Calculated properties

Formula & Symmetry & System & Functional & Remark & Surface energy γ [J m⁻²] \\
\hline
Li4SSe & P4/mmm & (101) surface, 6.7 Å film & vdW-DF2 & doubtful: it includes the strain energy of another functional's geometry & 0.36 \\
MgSbSe2I & C2/m & (100) surface, 6.6 Å film & PBEsol & - & 0.29 \\
rhombohedral Y$_2$Hf$_2$Ir$_3$ & R$\bar{3}$m, no. 166 & (10$\bar{1}$1) facet, 11.7 Å film & HSE06 & doubtful: it includes the strain energy of another functional's geometry & 1.99 \\
HfNb2Si2 & P4/mbm & (100) surface, 13.6 Å film & r²SCAN & - & 2.76 \\
Nb2Ir2In & P4/mbm & (101) surface, 9.6 Å film & PET-OMAD-S (machine-learned potential) & - & 2.27 \\
MoRh2Cu & I4/mmm & (100) surface, 7.7 Å film & r²SCAN & - & 2.68 \\
monoclinic CsSnCl$_3$ & - & (001) facet, 15.3 Å film & r²SCAN & doubtful: it includes the strain energy of another functional's geometry & 0.07 \\
cubic CaTiF$_6$ & Fm$\bar{3}$m, no. 225 & (001) facet, 12.3 Å film & LDA & doubtful: it includes the strain energy of another functional's geometry & 0.36 \\